Sn₂Te₂SSe (Cm); PW91 (remark: doubtful: it includes the strain energy of another functional's geometry); energy of mixing from Sn2S3Se and Sn2Te3Se in the Cm structure: 39.71 meV/atom